Computed values

formula; system; theory; remark; result
H2* → 2 H* on dmbd-precovered Ru(10-15) (1.8 dmbd nm⁻²); 1.69 nm² cell, dmbd: 2,3-dimethylbutadiene; r²SCAN+rVV10//rev-vdW-DF2; "not checked against measurements; an adsorbed state may be short-lived; it may split as it lands"; energy of reaction with all species adsorbed separately -0.84 eV
SiO2(101) surface (α-cristobalite) bearing 4.9 OH/nm² as single silanols; "reaction O-VCl3* + H2O + H2O → O-VCl2(OH)* + HCl + H2O (co-reactant's ligand exchange; following O-H* + VCl4 → O-VCl3* + HCl; the grafted V is bonded to one O and one OH of the surface), 1.63 nm² cell"; transition-state theory on HSE06-D3(BJ)//r²SCAN+rVV10; "r2SCAN+rVV10 missed its lab check on barriers; the products lie above the transition state"; "log10 k_ads→TS (k in s⁻¹) at 100 °C 1.5; log10 k_ads→TS (k in s⁻¹) at 200 °C 3.7; log10 k_ads→TS (k in s⁻¹) at 300 °C 5.2; log10 k_ads→TS (k in s⁻¹) at 400 °C 6.2"
Mo((CH3)3CN)2(N(CH3)2)2 adsorbed on Si-terminated tetragonal MoSi2(112) precovered with 1.8 (CH3)3CN per nm²; 1.65 nm² cell; rev-vdW-DF2; the surface itself rearranges; "shortest Mo-Si distance (adsorbate Mo, surface Si) 2.55 Å; shortest N-Si distance (adsorbate N, surface Si) 1.78 Å; longest carbon-carbon bond length in the adsorbate 1.54 Å; maximum Mo-N bond length within the adsorbate 2.23 Å; maximum C-N bond length within the adsorbate 1.50 Å"
ZnSe (F-43m) with P on 1.56% of the Se sites (3.4×10²⁰ cm⁻³); periodic array of neutral dopants, at the undoped r2SCAN lattice, no spin-orbit coupling; r²SCAN; the same calculation in HSE06 missed its lab check; "calculated band gap change of the undoped host at the same hole concentration in a jellium background 0.009 eV; optical bandgap increase of the undoped host with as many holes in a homogeneous neutralizing background 0.195 eV; optical effective mass for the same hole doping modelled by a uniform neutralising background instead of dopants 0.682 m_e; unscreened ħω_p (undoped host, same hole concentration in jellium) 0.833 eV"
diamond cubic silicon; complex of substitutional Al and O in an interstitial position (Al_Si–O_i), net spin 0 μB at charge +1 and 1 μB at charge 0; HSE06; one charge is never the lowest (negative U); "E(+/0) - E_VBM 0.30 eV; E_CBM - E(+/0) 0.84 eV"
Zn2SnO4 (P4122) with Ga on 6.25% of the Zn sites (1.5×10²¹ cm⁻³); periodic array of neutral dopants, site beside 6 O, at the undoped r2SCAN lattice, site symmetry 2; r²SCAN; "the same calculation in HSE06 missed its lab check; another form is close in energy, and other methods may prefer it"; change in optical m* on switching on spin-orbit coupling for the pristine host in the rigid-band approximation (RBA) at the same n-type carrier density 0.0 %
zircon-type ZrSiO4; complex of F replacing O and H in an interstitial position (F_O–H_i), charge 0, atom: Si with 1 H at 1.45 Å, 3 O at 1.64 to 1.65 Å and 1 F at 2.12 Å, 1.5 Å from the defect; r²SCAN ΔSCF; "such values missed their lab check; the frozen core may make Si's shifts 10 to 20% too large"; "Si 2p core-level binding energy shift from the defect-free crystal -0.47 eV; initial-state term of ΔEB(Si 2p) (defective minus perfect crystal) -0.31 eV; final-state contribution to the Si 2p core-level shift relative to the perfect crystal -0.16 eV"
single boron atom on the (0001) face of rhenium; -; RPBE; the same calculation in r2SCAN+rVV10 missed its lab check on barriers; hopping barrier along the easiest diffusion direction 0.473 eV